First-principles data

With PBEsol, we obtain for Al₂Co₃Ti₂ in #160 a density of states within about 0.2 eV of the Fermi level of 1.023 states/eV per atom and a largest spin moment on one atom of 0.718 μB.
Calculations on the (110) surface plane of PtRh in #129 (7.7 Å thick film) with r2SCAN yield a density of states within about 0.2 eV of the Fermi level of 1.597 states/eV per atom.
Calculations on Pd₅Te in #12 with optB86b-vdW yield a density of states within about 0.4 eV of the Fermi level of 0.640 states/eV per atom.
With r2SCAN, we obtain for a cobalt dopant on a copper site in Cu₄Ni₄Sr₃ in #121 (1 out of 12) a substitution energy of 0.77 eV.
With HSE06, we obtain for a film with its surfaces parallel to the (110) planes of Al₃Ni₂Mn (roughly 8 Å in thickness, outermost Al sites occupied by In) a net moment of 0.50 μB per atom.
Calculations on a neutral Fe-on-Co antisite (next to 6 Co, 7 Fe and 1 Pt) in Fe5Co7Pt2 in C2/m (28-atom cell) with vdW-DF yield a density of states within about 0.4 eV of the Fermi level of 0.874 states/eV per atom, a spin polarisation near the Fermi level of -58.79 %, a net spin moment of the cell of 53.52 μB and a largest spin moment on one atom of 2.813 μB.
Calculations on a freestanding sheet of Re₂Mo₃S₁₀ in #8 (2L) with HSE06+D3(BJ) yield a theoretical band gap of 0.46 eV.
Calculations on the (001) surface plane of ZnSr₂O₃ in #15 (5.9 Å thick film) with HSE06 yield a theoretical smallest direct gap of 3.221 eV.
With r2SCAN+rVV10, we obtain for the (111) surface plane of CrV in #227 (6.6 Å thick film) a density of states within about 0.2 eV of the Fermi level of 0.957 states/eV per atom.
With vdW-DF-C09, we obtain for neutral oxygen in an interstitial position in Mo₈W in #139 (27-atom simulation cell) a density of states within about 0.4 eV of the Fermi level of 0.668 states/eV per atom.
With PBEsol, we obtain for the (010) surface plane of IrTi₃ in #71 (4.4 Å thick film) a work function of 4.30 eV.
Calculations on Ru substituting for Ta in SrTa2O6 in Pnma (1 in 8) with HSE06 yield a lattice constant a of 11.01 Å, a lattice constant b of 7.613 Å, a lattice constant c of 5.618 Å, a mean distance from the doped site to its 6 nearest neighbours of 1.942 Å and a change in volume per atom of -0.812 %.
Calculations on Ga2ScAlO6 in R3 with MACE-MPA-0 (machine-learned potential) yield a bulk modulus of 191 GPa.
With r2SCAN, we obtain for the (110) surface of Rb4Hg2O in C2/m (12.3 Å film) a surface energy of 0.15 J/m².
With PBEsol+DMFT, we obtain for the neutral antimony vacancy (next to 1 Co and 3 Fe) in CoFeTi₂Sb₂ in #160 (24-atom simulation cell) a largest lasting moment of a d shell in the paramagnet of 1.194 μB and a largest instantaneous moment of a d shell of 2.050 μB.
With r2SCAN, we obtain for the neutral molybdenum vacancy (next to 2 Ti) in Ir₂Mo₅Ti in #115 (32-atom simulation cell) a largest shift of a host atom of 0.183 Å.
Calculations on AgCu2BiF8 in I422 with SCAN+rVV10 yield a theoretical widest gap near the Fermi level of 1.635 eV and a theoretical gap between filled and empty levels of 1.469 eV.
Calculations on a selenium dopant on a zinc site in ilmenite zinc metastannate (1 out of 8) with HSE06 yield a lattice constant a of 5.335 Å, a lattice constant c of 14.22 Å, a mean distance from the doped site to its 6 nearest neighbours of 2.491 Å and a change in volume per atom of 2.302 %.
With PBEsol, we obtain for KV2Cl6 in P-31m an energy of formation of -1.48 eV per atom.
Calculations on the (100) surface plane of HfTlS₂F in #11 (15.0 Å thick film) with PBEsol yield a surface energy of 0.12 J/m².
With r2SCAN+D4, we obtain for P substituting for Se in BeSe in P4/nmm (1 in 16) (remark: doubtful: it includes the strain energy of another functional's geometry) a substitution energy of 2.68 eV.
With r2SCAN, we obtain for the (100) surface plane of CdK₂Cl₄ in #12 (22.9 Å thick film) an electron affinity of 2.05 eV.
Calculations on the (010) surface plane of BiMnO₄ in #65 (6.7 Å thick film) with r2SCAN yield a density of states within about 0.2 eV of the Fermi level of 0.265 states/eV per atom, a spin polarisation near the Fermi level of 26.25 % and a largest spin moment on one atom of 2.779 μB.
Calculations on NaKRb₂Cs₂As₂ in #156 with HSE06 yield a theoretical band gap of 0.49 eV.
Calculations on NiCoScGe₂ in #119 with PBEsol+DMFT yield a largest lasting moment of a d shell in the paramagnet of 0.451 μB and a largest instantaneous moment of a d shell of 1.429 μB.
With HSE06, we obtain for ZnYAsO in #166 a mean electron mass of 0.34 electron masses.
Calculations on a cadmium dopant on an indium site (site 3 of 3) in AlIn₃P₂Sb₂ in #6 (1 out of 12) with PBEsol yield a density of states within about 0.4 eV of the Fermi level of 0.110 states/eV per atom.
With PBEsol, we obtain for a silver dopant on a titanium site in Ruddlesden–Popper Ti₂Sr₃O₇ in #139 (10% Ag-doped) (remark: doubtful) a net spin moment of the cell of 1 μB.
Calculations on a neutral C vacancy (next to 2 Hf and 4 Nb) in HfNb3C2N2 in Cm (32-atom cell, from the pure elements) with HSE06 (remark: doubtful: it includes the strain energy of another functional's geometry) yield a defect formation energy of 1.28 eV.
Calculations on neutral iron on the copper site in Fe₂Cu₂Sr₃As₄ in #164 (33-atom simulation cell) with r2SCAN (remark: doubtful: the run may have ended in a false, metastable or unconverged electronic or spin state) yield a density of states within about 0.4 eV of the Fermi level of 0.409 states/eV per atom and a spin polarisation near the Fermi level of -35.55 %.
Calculations on TiNbAl6 in P4/mmm with MACE-MPA-0 (machine-learned potential) yield an energy of mixing from TiAl3 and NbAl3 in the Pm-3m structure of -9.672 meV/atom.
With r2SCAN, we obtain for the (100) surface of KAlTi2O6 in C2/c (8.4 Å film) a surface energy of 1.38 J/m².